CaZn2Sb2 (space group P-3m1), (11-20) face, 8.8 Å film by PBEsol → average nearest-neighbor distance 2.742 Å, film thickness t from the outermost nuclear positions 7.156 Å, shortest nearest-neighbor distance 2.625 Å
SrCuNiAs2 (space group I-4m2), (100) surface, 6.2 Å film by PBEsol → average nearest-neighbor distance 2.492 Å, film thickness t from the outermost nuclear positions 4.508 Å, shortest nearest-neighbor distance 2.296 Å
HfZrTiSe6 (space group R3), free-standing 2D crystal, 1 layer by PBE+D3(BJ) → average nearest-neighbor distance 2.603 Å, vertical distance between the top and bottom atoms 3.160 Å, a 6.344 Å
Ga4As3Sb (space group Cm), (010) surface, 8.2 Å film by PBEsol → average nearest-neighbor distance 2.464 Å, film thickness t from the outermost nuclear positions 7.125 Å, shortest nearest-neighbor distance 2.416 Å
BiScInSbTe6, sheet by PBE → average nearest-neighbor distance 2.940 Å, vertical distance between the top and bottom atoms 7.317 Å, a 8.613 Å, unit-cell parameter b 8.660 Å, In–neighbour distance averaged over the 6 closest atoms 3.095 Å, Sc–neighbour distance averaged over the 6 closest atoms 2.967 Å
In2Ga3As5 (space group C2), (100) surface, 9.2 Å film by PBEsol → average nearest-neighbor distance 2.545 Å, film thickness t from the outermost nuclear positions 7.773 Å, shortest nearest-neighbor distance 2.442 Å
ordered W0.5Mo0.5N (space group I4mm), (110) face, 6.0 Å film by PBE → average nearest-neighbor distance 2.015 Å, film thickness t from the outermost nuclear positions 4.353 Å, shortest nearest-neighbor distance 1.948 Å
Cu3In2AlO6 (space group C2/m), (100) face, 7.1 Å film by PBE → average nearest-neighbor distance 1.867 Å, film thickness t from the outermost nuclear positions 6.473 Å, shortest nearest-neighbor distance 1.809 Å
Pt2Mo-type VNi2, (001) face, 15.0 Å film by PBEsol → average nearest-neighbor distance 2.479 Å, film thickness t from the outermost nuclear positions 13.67 Å, shortest nearest-neighbor distance 2.474 Å
Si2CGe (space group R3m), (11-20) face, 8.4 Å film by PBEsol → average nearest-neighbor distance 2.018 Å, film thickness t from the outermost nuclear positions 8.272 Å, shortest nearest-neighbor distance 1.830 Å
Ba-122 (BaFe2As2), (101) face, 3.7 Å film by PBEsol → average nearest-neighbor distance 2.505 Å, film thickness t from the outermost nuclear positions 2.807 Å, shortest nearest-neighbor distance 2.308 Å
hcp Ag (space group P63/mmc), (0001) surface, 9.5 Å film by r2SCAN → average nearest-neighbor distance 2.893 Å, film thickness t from the outermost nuclear positions 7.078 Å, shortest nearest-neighbor distance 2.888 Å
quartz-type GeO2, (0001) face, 11.4 Å film by PBEsol (remark: doubtful) → average nearest-neighbor distance 1.760 Å, shortest nearest-neighbor distance 1.754 Å
ordered W0.5Mo0.5 (space group Pmmm), (001) face, 6.7 Å film by PBEsol → average nearest-neighbor distance 2.661 Å, film thickness t from the outermost nuclear positions 4.341 Å, shortest nearest-neighbor distance 2.642 Å
BN (space group Fmm2), free-standing 2D crystal, 5 layers by rev-vdW-DF2 → average nearest-neighbor distance 1.449 Å, vertical distance between the top and bottom atoms 13.23 Å, average spacing between adjacent layers 3.308 Å
NaNbO3 (space group R3c), (11-20) face, 8.2 Å film by PBEsol → average nearest-neighbor distance 1.946 Å, film thickness t from the outermost nuclear positions 8.880 Å, shortest nearest-neighbor distance 1.735 Å
In3Ga2AlP6 (space group C2), (100) face, 6.0 Å film by PBEsol → average nearest-neighbor distance 2.386 Å, film thickness t from the outermost nuclear positions 4.591 Å, shortest nearest-neighbor distance 2.321 Å
Heusler Ni2MnSn, (110) face, 6.4 Å film by PBE → average nearest-neighbor distance 2.552 Å, film thickness t from the outermost nuclear positions 4.708 Å, shortest nearest-neighbor distance 2.487 Å
LiZrTa (space group P63/mmc), (10-10) surface, 4.1 Å film by PBE → average nearest-neighbor distance 2.830 Å, film thickness t from the outermost nuclear positions 4.116 Å, shortest nearest-neighbor distance 2.780 Å
Fe2Co2PtNi (space group Amm2), (010) face, 3.6 Å film by PBEsol → average nearest-neighbor distance 2.408 Å, film thickness t from the outermost nuclear positions 2.253 Å, shortest nearest-neighbor distance 2.373 Å
RuNiGe2 (space group P2_1), (100) face, 4.8 Å film by PBE → average nearest-neighbor distance 2.429 Å, film thickness t from the outermost nuclear positions 3.243 Å, shortest nearest-neighbor distance 2.411 Å
VGeSn (space group Fdd2), (010) surface, 6.7 Å film by PBEsol (remark: doubtful) → average nearest-neighbor distance 2.627 Å, film thickness t from the outermost nuclear positions 5.085 Å, shortest nearest-neighbor distance 2.505 Å
Ni2Ag3, slab cut parallel to the (100) plane, about 8 Å thick, with Cu for the outermost Ag by PBEsol → average nearest-neighbor distance 2.486 Å, vertical distance between the top and bottom atoms 5.550 Å, separation between a replacement atom and the closest atom in the rest of the thin film 2.392 Å
beta-Sn3N4, (0001) face, 8.6 Å film by PBEsol → average nearest-neighbor distance 2.011 Å, film thickness t from the outermost nuclear positions 7.636 Å, shortest nearest-neighbor distance 1.955 Å